Computed values

1. InN6Sc2Y3 [#6], +5.4% shear deformation between [100] and [010]: GGA-PBE hole effective mass (harmonic mean over directions) 0.445 m_e
2. CaF2 [#225], +1% biaxial strain parallel to (111): DFT-LDA hole effective mass (harmonic mean over directions) 1.822 m_e, strain energy per atom 1.125 meV/atom, direction-averaged in-plane stress σip (positive for tension) 1.495 GPa
3. BaPbZr2O6 [P4/mmm]: GGA-PBE (remark: doubtful) hole effective mass (harmonic mean over directions) 1.592 m_e
4. TiWO5 [I4mm]: GGA-PBEsol (remark: doubtful) hole effective mass (harmonic mean over directions) 1.355 m_e
5. O4SiZr [#125]: r²SCAN hole effective mass (harmonic mean over directions) 1.904 m_e
6. K2PtC2 [P-3m1], +2% biaxial strain in the (0001) plane, other dimensions held: GLLB-SC (remark: doubtful: the differences between the cells may be largely numerical noise or rounding) hole effective mass (harmonic mean over directions) 0.574 m_e
7. BaGa2O8Si2 [#147]: GGA-PBEsol (remark: doubtful) hole effective mass (harmonic mean over directions) 7.807 m_e
8. MoS2Se2W [#164], +1% uniaxial deformation along [1-100]: GFN1-xTB (tight binding) (remark: doubtful: it relaxed to a cell whose proportions differ from the given one's by over 8%) hole effective mass (harmonic mean over directions) 0.946 m_e, strain energy per atom 0.885 meV/atom, σ (uniaxial, tension positive) 1.524 GPa
9. defect chalcopyrite Ga2Se4Zn [#82], +3% biaxial strain parallel to (001): GGA-PBE hole effective mass (harmonic mean over directions) 0.367 m_e, strain energy per atom 6.691 meV/atom, direction-averaged in-plane stress σip (positive for tension) 1.438 GPa
10. W3MoS4Se4 [Cm], -1.6% biaxial strain in the (100) plane: PBE+D3(BJ) hole effective mass (harmonic mean over directions) 0.876 m_e, strain energy per atom 8.260 meV/atom, direction-averaged in-plane stress σip (positive for tension) -4.417 GPa
11. Mo2SSe3 [#164]: PBE+D3(BJ) hole effective mass (harmonic mean over directions) 0.934 m_e
12. Mo3O12W [#6]: rev-vdW-DF2 hole effective mass (harmonic mean over directions) 1.772 m_e
13. LuYAl2O6 [R32], at 6 GPa: r²SCAN hole effective mass (harmonic mean over directions) 0.936 m_e
14. Mn2P2S3Se3 [#146]: r²SCAN+rVV10 (remark: doubtful) hole effective mass (harmonic mean over directions) 0.914 m_e
15. Cd3SeTe2 [#44]: GGA-PBEsol hole effective mass (harmonic mean over directions) 0.136 m_e
16. CaO6SrZr2 [#123]: GGA-PBE (remark: doubtful) hole effective mass (harmonic mean over directions) 1.264 m_e
17. Bi2InSbSe6, ultrathin sheet: GGA-PBEsol hole effective mass (harmonic mean over directions) 0.627 m_e
18. MgZnSi2As4 [I-4], -2.4% uniaxial strain along [110]: GGA-PBEsol hole effective mass (harmonic mean over directions) 0.219 m_e, strain energy per atom 3.691 meV/atom, σ (uniaxial, tension positive) -2.195 GPa
19. MoSSe [Cm], +1.5% biaxial strain in the (100) plane, other dimensions held: GFN1-xTB (tight binding) (remark: doubtful: it relaxed to a cell whose proportions differ from the given one's by over 8%) hole effective mass (harmonic mean over directions) 1.276 m_e, strain energy per atom 4.490 meV/atom, direction-averaged in-plane stress σip (positive for tension) 2.445 GPa
20. Ag5Cl3I2 [#71]: GGA-PBEsol (remark: doubtful) hole effective mass (harmonic mean over directions) 0.728 m_e
21. HfZrTi2O8 [C222], -2% biaxial strain in the (100) plane: r²SCAN (remark: doubtful) hole effective mass (harmonic mean over directions) 2.360 m_e
22. AlIn2O6Sc [#146]: GGA-PBE (remark: doubtful) hole effective mass (harmonic mean over directions) 2.286 m_e
23. monoclinic HfO2, -1.2% biaxial strain parallel to (001): r²SCAN (remark: doubtful) hole effective mass (harmonic mean over directions) 2.734 m_e, strain energy per atom 4.794 meV/atom
24. AlN2Sc [#166], [11-20] axis strained by +3%, remaining dimensions unchanged: rSCAN hole effective mass (harmonic mean over directions) 0.479 m_e, strain energy per atom 12.24 meV/atom, σ (uniaxial, tension positive) 13.30 GPa